Simulation summary

Crystal & Case & Theory & Remark & Minimum bond distance r_min(Zr–O) [Å] & Longest Zr–O bond length [Å] & Surface–adsorbate Zr–Cl bond length [Å] \\
\hline
hydroxylated (-111) surface of monoclinic ZrO2 with 4.5 bridging OH groups per nm² & surface Zr atom (bonded to 6 O, and to Cl of the adsorbate; 1.2 Å below the adsorbate-free surface's top heavy atom) beside the adsorbed product of the step O-H* + TaCl5 → O-TaCl4* + HCl, surface coverage 0.75 nm⁻² & r2SCAN+rVV10 & the product may have lower forms & 2.03 & 2.45 & 2.75 \\